Task: estimate the r²SCAN on HSE06 geometries result for the carbon–carbon complex (CN–CB) in zinc-blende boron nitride (charge +1, spin 1/2, about Cs symmetry, nucleus: N with 4 B at 1.54 to 1.59 Å, 2.59 Å from the atom with the most spin, mean of 2 alike).
Answer: ¹⁴N nuclear quadrupole coupling constant 0.41 MHz and Voronoi spin population of the atom 0.045 electrons

Task: estimate the hybrid DFT (HSE06) result for substitutional gold (AuGe) in diamond-cubic germanium (at the measured lattice, charge 0, spin 1/2, about Cs symmetry, nucleus: Ge with 4 Ge at 2.45 Å, 4.0 Å from the atom with the most spin, mean of 2 alike) (remark: sensitive to the k-mesh; rough, as it's sensitive to the k-mesh; the isotropic part lacks core polarization).
Answer: isotropic ⁷³Ge hyperfine constant -6.62 MHz and uniaxial part (A∥ − A_iso)/2 of the Ge-73 hyperfine tensor -2.21 MHz

Task: estimate the HSE06 on r²SCAN+rVV10 geometries result for polar orthorhombic (Pca21) Hf0.5Zr0.5O2 with Ga on 3.12% of the cation sites and P on 3.12% of the cation sites (stress-free, one quasi-random Hf15Zr15GaPO64 cell, lowest unconstrained path found for polarization reversal in 32 formula units).
Answer: calculated bandgap energy (at the transition state) 5.41 eV

Task: estimate the DFT (r2SCAN) result for a Ga atom (bonded to 5 O; to 4 O without the defect; 2.59 Å from the defect) at an O vacancy with one H 2.6 Å away (charge -1; as H on metal; the missing O was bonded to 1 In, 1 Ga and 1 Zn; the metals nearest to the vacant site are In at 1.5 Å, Ga at 1.6 Å, Ga at 2.6 Å, Ga at 3.5 Å and Ga at 3.6 Å) in amorphous InGaZnO4 (remark: not checked against measurements; a learned potential made the glass; the structure isn't a minimum in HSE06; metals trap two of the electrons, and in HSE06 such forms are almost never as stable as charge +1; without the cell's charged background, about 0.2 eV higher per unit of positive charge; with the core hole its sign may differ).
Answer: initial-state Ga 1s binding energy relative to the average for gallium in the defect-free film -0.09 eV and Ga 1s binding energy shift in the initial-state approximation, relative to the same atom without the defect -0.17 eV